Simulation summary

## indium(III) telluride (In2Te3) (Pmmn)
r²SCAN+rVV10 results
magnetic moment: 0.00 μB/atom